Calculated properties

crystal	symmetry	case	method	remark	result
hexagonal ordered Mg0.5Zn0.5O(11-20) slab	P-6m2	5.2 Å thick film	DFT-r2SCAN	-	electron affinity 3.18 eV
monoclinic ordered Si0.5Ge0.5	C2/c	-	DFT (LDA)	-	DOS near EF (about ±0.2 eV) 0.156 states/eV per atom
CdZn3Se4	Pmm2	Br substituting for Se (next to 4 Zn), under +1.2% of biaxial strain in the (100) plane ({110} on the underlying cubic axes), 1 in 16	DFT-PBE	doubtful	ΔE_sub 0.94 eV
TaWN2	Imm2	(100) surface, 7.2 Å film	DFT-r2SCAN	-	surface energy γ 2.52 J/m^2